Calculated properties

When ZnS (P3m1) (+1% biaxial strain in the (10-10) plane) is calculated with r2SCAN, the energy relative to the unstrained cell is 1.708 meV/atom and the mean in-plane stress, positive in tension is 1.388 GPa.
When Al4GeIr5 (P4/mmm, tetragonal) (ε = +2% along [110], all other strain components zero) is calculated with PBEsol (remark: doubtful: the k-mesh, or the interpolation on it, may be too coarse), the energy relative to the unstrained cell is 5.568 meV/atom.
When AlBN2 (R3m, rhombohedral) ((0001) biaxial strain, ε = +1%) is calculated with r2SCAN, the energy relative to the unstrained cell is 2.780 meV/atom and the mean in-plane stress, positive in tension is 5.782 GPa.
When AsB4N2P (R3m, rhombohedral) (ε = +2.4% along [11-20], all other strain components zero) is calculated with GFN1-xTB (tight binding), the energy relative to the unstrained cell is 6.387 meV/atom and the uniaxial stress, positive in tension is 8.867 GPa.
We ran HISS on Bi2SnZn (I-42d, tetragonal) (uniaxially strained by -1.5% along [001]) and found that its energy relative to the unstrained cell is 1.034 meV/atom and its uniaxial stress, positive in tension is -0.632 GPa.
When wurtzite zinc(II) selenide (-4.5% biaxial strain in (10-10), no Poisson relaxation) is calculated with Stillinger-Weber (force field), the energy relative to the unstrained cell is 50.38 meV/atom and the mean in-plane stress, positive in tension is -9.900 GPa.
We ran Tersoff (force field) on silicon dioxide (C2, monoclinic) ((010) biaxial strain, ε = -2.4%) and found that its energy relative to the unstrained cell is 6.622 meV/atom and its mean in-plane stress, positive in tension is -2.657 GPa.
When As3GaIn5PSb2 (P1, triclinic) ((010) biaxial strain, ε = +1.2%) is calculated with r²SCAN+D3(BJ)-ATM, the energy relative to the unstrained cell is 2.002 meV/atom and the mean in-plane stress, positive in tension is 0.871 GPa.
When HfO4Sn (C2/c, monoclinic) (+1.5% biaxial strain in (100), no Poisson relaxation) is calculated with r²SCAN+SOC, the energy relative to the unstrained cell is 7.471 meV/atom and the mean in-plane stress, positive in tension is 6.767 GPa.
We ran PBEsol on CdCu2O8V2Zn (C2/m, monoclinic) (+4.5% biaxial strain in (001), no Poisson relaxation) and found that its energy relative to the unstrained cell is 33.38 meV/atom.
We ran rVV10 on S4Se2Sn2Zr (Cm, monoclinic) ((010) biaxial strain, ε = +1.5%) and found that its energy relative to the unstrained cell is 2.285 meV/atom and its mean in-plane stress, positive in tension is 0.953 GPa.
We ran r2SCAN on spinel cadmium indate (Fd-3m, cubic) ((110) biaxial strain, ε = +2%) and found that its energy relative to the unstrained cell is 7.747 meV/atom and its mean in-plane stress, positive in tension is 4.459 GPa.